DFT results

Task: estimate the GGA-PBEsol result for Ca4As2BrI [#166].
Answer: elastic constant C13 19.61 GPa, elastic constant C33 51.31 GPa, elastic constant C44 19.11 GPa, Poisson's ratio (Voigt–Reuss–Hill average) 0.246, vL (polycrystal) 4.079 km/s and isotropic aggregate VS 2.369 km/s